We ran HSEsol, of the electrons alone, at long wavelengths on Hg2TlRbCl6 [#123] and found that its birefringence is 0.112 and its refractive index is 1.954.
We ran r²SCANh, of the electrons alone, at long wavelengths on TaON (tantalum oxynitride) [#29] and found that its birefringence is 0.130 and its refractive index is 2.743.
We ran HSE06, of the electrons alone, at long wavelengths on ZnTa2O6 (zinc tantalate) [#147] and found that its birefringence is 0.296 and its refractive index is 2.081.
When CaTa2O6 (calcium metatantalate) [#31] is calculated with r²SCANh, of the electrons alone, at long wavelengths, the birefringence is 0.047 and the refractive index is 2.138.
When Pa2CuAgN4 [#187] is calculated with HSE06, of the electrons alone, at long wavelengths, the birefringence is 0.261 and the refractive index is 2.692.
When Ga4CaO7 [#15] is calculated with r²SCANh, of the electrons alone, at long wavelengths, the birefringence is 0.040 and the refractive index is 1.740.
When Hf2PbBaS6 [#31] is calculated with HSEsol, of the electrons alone, at long wavelengths, the birefringence is 0.023 and the refractive index is 2.906.
We ran r²SCAN, of the electrons alone, at long wavelengths on Zn3SiO5 [#4] and found that its birefringence is 0.026 and its refractive index is 1.790.
When PbSbSeSF [#12] is calculated with HSE06+D3, of the electrons alone, at long wavelengths, the birefringence is 0.794 and the refractive index is 2.924.
We ran r²SCAN0, of the electrons alone, at long wavelengths on Zr3Ca2O8 [#12] and found that its birefringence is 0.178 and its refractive index is 1.839.
When SnTiO3 [#160] is calculated with HSE06, of the electrons alone, at long wavelengths, the birefringence is 0.254 and the refractive index is 2.481.
We ran HSE06, of the electrons alone, at long wavelengths on Lu2Li3RbO5 [#63] and found that its birefringence is 0.088 and its refractive index is 1.795.
We ran r²SCAN, of the electrons alone, at long wavelengths on Mg3K2Te4 [#21] and found that its birefringence is 0.033 and its refractive index is 2.145.
When MoLa2O6 [#142] is calculated with r²SCANh, of the electrons alone, at long wavelengths, the birefringence is 0.015 and the refractive index is 2.003.
We ran PBE0, of the electrons alone, at long wavelengths on Ba2SiO3CN2 [#189] and found that its birefringence is 0.184 and its refractive index is 1.659.
When Zn3Zr2TiN6 [P31m] is calculated with r²SCANh, of the electrons alone, at long wavelengths, the birefringence is 0.333 and the refractive index is 2.809.
We ran r²SCAN, of the electrons alone, at long wavelengths on BaSO3 [R3m] and found that its birefringence is 0.062 and its refractive index is 1.743.
We ran r²SCAN, of the electrons alone, at long wavelengths on PaSr2P3 [#71] and found that its birefringence is 0.555 and its refractive index is 3.272.